DFT results

Q: What does B3LYP give for ordered Hf₀.₅Ti₀.₅O₂(100) surface (space group No. 12) (t_film = 18.3 Å)?
A: The VBM depth below vacuum is 6.80 eV.